| Crystal | Symmetry | System | Method | Remark | Result |
|---|---|---|---|---|---|
| Si | Fd-3m | interstitial W at the 30° Shockley partial, Burgers vector 1/6⟨112⟩, line along ⟨110⟩, glide plane (111), core structure: glide set, with its core atoms paired along the line, one defect per 15.4 Å of line | HSE06 on r²SCAN geometries | the same calculation in r2SCAN missed its lab check | binding energy to the dislocation (positive if they attract, charge 0) 0.15 eV; binding energy to the dislocation (positive if they attract, charge +1) 0.19 eV |
| SiC (silicon carbide) | P6_3mc, hexagonal | B_Si at a 90° Si-core Shockley partial on the (0001) basal plane, 4H polytype, Burgers vector 1/3⟨1-100⟩, line along ⟨11-20⟩, glide plane (0001), core structure: glide set, with the double-period reconstruction, one defect per 12.3 Å of line | DFT-r2SCAN | this method missed its lab check in Si | binding energy to the dislocation (positive if they attract, Fermi level at mid-gap, charge +1 at the core and -1 in the bulk) 0.80 eV; binding energy to the dislocation (positive if they attract, charge 0) 1.94 eV; binding energy to the dislocation (positive if they attract, charge -1) 0.61 eV |
| GaAs | F-43m | C on Ga's site at the Ga core of the 90° Shockley partial, Burgers vector 1/6⟨112⟩, line along ⟨110⟩, glide plane (111), core structure: glide set, with the double-period reconstruction, one defect per 16.0 Å of line | dielectric-dependent r²SCAN hybrid on r²SCAN geometries | the same calculation in r2SCAN missed its lab check in Si; includes the potential of a charged line, which depends on the cell | binding energy to the dislocation (positive if they attract, charge +1) 1.28 eV |